Simulation summary

PBEsol gives the (110) surface of RhSbO4 (I41md) (11.6 Å film) an E_vac − E_CBM of 5.79 eV.